| Crystal | Space group | Case | Method | Remark | Result |
|---|---|---|---|---|---|
| quartz (SiO$_{2}$) | P3$_{2}$21 | Al–Li defect pair (Al$_{\mathrm{Si}}$–Li$_{\mathrm{i}}$), charge 0, atom: O with 1 Si at 1.60 Å, 1 Al at 1.77 Å and 1 Li at 1.92 Å, 1.8 Å from the defect | r²SCAN ΔSCF | such values missed their lab check | O 1s core-level binding energy shift from the defect-free crystal -0.74 eV; initial-state contribution to the O 1s core-level shift relative to the perfect crystal -0.64 eV; screening contribution to the O 1s binding-energy shift with respect to the pristine crystal -0.10 eV |
| shorted capacitor of tetragonal (P4mm) PbZr0.5Ti0.5O3 (001) between Ru(0001) electrodes | - | 11 cation planes thick, ending in (Zr,Ti)O2, ordered alloy, hcp Ru strained to fit the film, abrupt single-domain model | PBEsol on r²SCAN+rVV10 geometries | not checked against measurements | E$_{⊥}$ in the film (normal to the film plane, negative if opposing P) -1.1 MV/cm |
| Si-C bond-breaking step in wet etching of low-k SiCOH (modeled by the Si(CH$_{3}$)(OH)$_{2}$-CH$_{3}$ cluster) by aqueous HF$_{2}$⁻ | - | 3 further explicit waters, etchant at 1 mol/L, associative path | LC-ωPBE-D3(BJ)/SMD//B3LYP-D4 | this method missed its lab check | free energy of the pre-reaction complex with respect to the isolated reactants at 25 °C 20.8 kJ mol⁻¹; free energy of the Si–F bond-forming transition state TS1 relative to the isolated reactants at 25 °C 72.7 kJ mol⁻¹; G(adduct intermediate) − G(separated reactants) at 25 °C 69.2 kJ mol⁻¹; G(TS2) − ΣG(isolated reactants) for Si–C bond breaking with H transfer at 25 °C 166.8 kJ mol⁻¹; Gibbs free energy change from the separated reactants to the product complex at 25 °C -79.2 kJ mol⁻¹ |
| amorphous InZnO_x (In/Zn = 1/2) | - | Zn atom (bonded to 4 O; 3.03 Å from the defect) at interstitial H (charge -1; as a hydroxyl; nearest metals Zn at 2.4 Å, In at 2.5 Å, Zn at 2.6 Å, In at 2.7 Å and Zn at 2.7 Å) | r2SCAN | not checked against measurements; a learned potential made the glass; it may ionize in a larger cell; metals trap two of the electrons, and in HSE06 such forms are almost never as stable as charge +1; without the cell's charged background, about 0.2 eV higher per unit of positive charge; with the core hole its sign may differ | Zn 1s binding energy shift without final-state effects, relative to the Zn average in the defect-free film 0.12 eV; initial-state Zn 1s core-level shift (CLS) from the same atom's binding energy in the pristine structure 0.06 eV |
| Zn$_{2}$SnO$_{4}$ (P$_{4122}$) with Ti at 1.5×10²¹ cm⁻³ on 6.25% of Zn sites | - | periodic array of neutral dopants, site beside 6 O, at the undoped r2SCAN lattice, site symmetry 2, no spin-orbit coupling | r2SCAN | not checked against measurements | doping-induced shift of the lowest level of the split valence band edge (majority spin) -0.416 eV; spectral weight carried by the lowest level split from the top of the valence band, for majority spin 11 %; change in energy with doping of the next-to-lowest level split from the top of the valence band, for majority spin -0.082 eV; spectral weight of the second-lowest majority-spin level derived from the valence-band edge 45 %; majority-spin doping shift of the third-lowest VBM split level 0.016 eV; majority-spin weight of the third-lowest level split from the VBM 29 % |
| O vacancy with 2 added H atoms near the monoclinic HfO$_{2}$(001)/amorphous SiO$_{2}$ interface | - | 2.5 Å into the monoclinic HfO2 from interface 1 | HSE06 | one site in one model; this method missed its lab check | Fermi-contact term A$_{iso}$ for Hf-177, atom of highest spin density, q = -1 184.4 MHz |
| silylation Pt(acac)2 + SiH$_{2}$Cl$_{2}$ → Pt(SiHCl$_{2}$)(acac) + acacH in the gas phase | - | Hacac: acetylacetone (enol), acac: acetylacetonate | ωB97X-D3(BJ) | an atom bridges the metal and another atom in the product | newly formed Pt–Si bond distance in product 1 2.19 Å; first-product Mayer bond order for the newly created Pt–Si bond 1.23; partial atomic charge (Hirshfeld) on Pt in product 1 0.20 e |
| amorphous In-Ga-Zn-O (In:Ga:Zn = 10:1:1) | - | O atom (neighbours In at 2.05 Å (which has 3 O), In at 2.08 Å (5 O), In at 2.12 Å (5 O); 2.66 Å from the defect) at an O vacancy holding one H (charge 0; as H on metal; the missing O was bonded to 3 In and 1 Ga; nearest metals Ga at 1.8 Å, In at 2.3 Å, In at 2.5 Å, In at 2.8 Å and In at 3.5 Å) | HSE06 on r²SCAN geometries | not checked against measurements; a learned potential made the glass; it may ionize in a larger cell; this form is never the stable one in HSE06 | ¹⁷O isotropic hyperfine coupling constant -64.3 MHz; principal ¹⁷O hyperfine coupling constant of smallest magnitude -49.5 MHz; ¹⁷O hyperfine principal value (intermediate in magnitude) -50.6 MHz; largest-magnitude principal value of the ¹⁷O hyperfine tensor -92.8 MHz |